rSCAN gives MoSeTe (Pm) an average DOS within approximately ±0.4 eV of the Fermi level of 0.304 states/eV per atom.